First-principles data

When the (010) surface of TaWSi [Ima2] (12.0 Å film) is calculated with r2SCAN meta-GGA, the average nearest-neighbor distance ⟨dNN⟩ is 2.542 Å, the vertical distance between the film's topmost and bottommost nuclei is 10.58 Å and the shortest interatomic distance is 2.415 Å.
When ordered PbSnSe0.5STe0.5 [Amm2] is calculated with LDA+SOC (remark: doubtful: it includes the strain energy of another functional's geometry), the alloy formation enthalpy from the Amm2 parent compounds Pb2Sn2S3Te and Pb2Sn2Se3Te is 5.006 meV per atom.
We ran r2SCAN meta-GGA on the (100) surface of TiTaMn [I4mm] (10.6 Å film) and found that its average nearest-neighbor distance ⟨dNN⟩ is 2.584 Å, its vertical distance between the film's topmost and bottommost nuclei is 9.578 Å and its shortest interatomic distance is 2.485 Å.
We ran r2SCAN meta-GGA on Al substituting for Ta in θ-TaN [P-6m2] (1 in 18) and found that its lattice constant a is 2.932 Å, its cell length c is 2.875 Å, its doped-site bond distance d_avg, averaged over the 6 nearest neighbours is 2.225 Å and its ΔV_atom/V_atom is -0.602 %.
When the point defect Si_C (site 3 of 3) in TaZrCrC3 [Imm2] (1 in 15) is calculated with r2SCAN meta-GGA (remark: doubtful), the mean density of states in a window of roughly ±0.4 eV centred on EF is 0.302 states/eV per atom, the spin polarization near the Fermi level is 11.36 %, the total spin magnetic moment of the cell is 5.666 μ_B and the maximum site-projected spin moment is 2.369 μ_B.
We ran r2SCAN+D3(BJ) on Cu2HfSSe2 [C2/m] and found that its hole eff. mass (directional harmonic avg.) is 0.849 m₀.
We ran DFT (PBEsol) on Ni2La3Ge2 [Immm] and found that its elastic Debye temperature θD is 201.2 K.
When Al5GaAsP5 [R3] is calculated with r2SCAN meta-GGA, the formation energy is -0.68 eV/atom.
We ran rMS-RPBEl on the point defect S_O (2-fold site) in clinopyroxene InNaGe2O6 (1 in 24) (remark: doubtful: it includes the strain energy of another functional's geometry) and found that its substitutional energy is 2.73 eV.
When the (010) surface of KNaTl2O2 [Cm] (5.3 Å film) is calculated with r2SCAN meta-GGA, the theoretical energy band gap is 1.06 eV.
We ran PET-MAD-S 1.6 (machine-learned potential) on Pt4Pd2Y2Si [C2/m] (remark: doubtful: the cell and its end members may not have kept one structure) and found that its alloy formation enthalpy from the R-3m parent compounds Y2Pt6Si and Y2Pd6Si is -18.89 meV per atom.
When Ni2ScP2 [I4/mmm] is calculated with mTASK, the mean density of states in a window of roughly ±0.2 eV centred on EF is 0.247 states/eV per atom.
When Li2SnO3 [Cmc21] is calculated with r2SCAN+rVV10, the theoretical Eg^dir is 2.651 eV.
We ran r2SCAN meta-GGA on a (111) film of TaRh3 (about 11 Å thick, with Co for the outermost Rh) and found that its work function is 4.60 eV.
When the point defect Ni_Cu (5-fold site) in Cu3AgSr2P4 [C222] (1 in 9) is calculated with MACE-MPA-0 (machine-learned potential), the substitutional energy is -0.79 eV.
When InB3P4 [P-4m2] is calculated with LDA+SOC, the mean density of states in a window of roughly ±0.4 eV centred on EF is 0.121 states/eV per atom.
When Mn substituting for Ir (next to 8 Ir and 4 Rh) in VIr6Rh [P4/mmm] (1 in 24) is calculated with r2SCAN+rVV10, the mean density of states in a window of roughly ±0.4 eV centred on EF is 0.847 states/eV per atom, the spin polarization near the Fermi level is 1.73 %, the total spin magnetic moment of the cell is 3.862 μ_B and the maximum site-projected spin moment is 3.670 μ_B.
When Al3Cu3Ni [R3m] is calculated with DFT (PBEsol) (remark: without LO-TO splitting), the highest Γ-point phonon frequency is 339 1/cm.
When Cu2NiCo [P-6m2] is calculated with rVV10, the mean density of states in a window of roughly ±0.4 eV centred on EF is 1.026 states/eV per atom, the spin polarization near the Fermi level is -34.31 % and the maximum site-projected spin moment is 1.589 μ_B.
When a two-dimensional (2D) nanosheet of CdAt2 [R-3m] (1 layer) is calculated with PBEsol+D3, the ionization energy is 5.73 eV.
We ran r2SCAN meta-GGA on V substituting for Ga in rhombohedral LaGaO3 [R-3c] (1 in 8) and found that its lattice constant a is 5.541 Å, its cell length c is 13.34 Å, its doped-site bond distance d_avg, averaged over the 6 nearest neighbours is 1.997 Å and its ΔV_atom/V_atom is 0.272 %.
We ran PET-OMat-S (machine-learned potential) on the point defect In_As^0 (site 1 of 3) in AlIn5As3Sb3 [Pm] (24-atom cell, from the pure elements) and found that its formation enthalpy is 1.55 eV.
When Sn3Se4S2 [Cm] is calculated with HSE06+D3(BJ) (remark: doubtful: it includes the strain energy of another functional's geometry), the alloy formation enthalpy from the R-3m parent compounds SnS2 and SnSe2 is 8.329 meV per atom.
We ran MS0 on a (110)-oriented surface of CuNi2W [P4/mmm] (3.8 Å film) and found that its work function is 4.68 eV.
When Tl2PdF5 [P4/mmm] is calculated with DFT (PBEsol) (remark: doubtful: the k-mesh, or the interpolation on it, may be too coarse), the mean density of states in a window of roughly ±0.4 eV centred on EF is 0.112 states/eV per atom.
When the point defect La_Ba in CuScBaTe3 [Cmcm] (1 in 6) is calculated with r2SCAN meta-GGA, the lattice constant a is 4.331 Å, the b lattice parameter is 14.62 Å, the cell length c is 11.02 Å, the doped-site bond distance d_avg, averaged over the 10 nearest neighbours is 3.538 Å and the ΔV_atom/V_atom is -1.829 %.
We ran vdW-DF on the point defect Zn_Al (site 4 of 6) in Al6AgNiRu2 [C2] (1 in 18) and found that its mean density of states in a window of roughly ±0.4 eV centred on EF is 0.242 states/eV per atom.
We ran DFT (PBEsol) on TaCdZnN3 [C2/m] and found that its ε∞ (isotropic average) is 11.36 and its mean long-wavelength refractive index is 3.371.
When Y4GeBiSe2 [P2/m] is calculated with r2SCAN meta-GGA, the lattice constant a is 7.255 Å, the b lattice parameter is 4.208 Å and the cell length c is 7.351 Å.
We ran DFT-LDA on a (001)-oriented surface of InBiSe3 [Pnma] (13.5 Å film) and found that its EA is 4.45 eV.
We ran DFT (PBEsol) on a (100)-oriented surface of GaAg2BO4 [I-4] (12.1 Å film) and found that its specific surface energy is 1.13 J/m^2.
When Sb substituting for Al in V2AlC MAX phase [P63/mmc] (1 in 8) is calculated with HISS, the mean density of states in a window of roughly ±0.4 eV centred on EF is 0.422 states/eV per atom.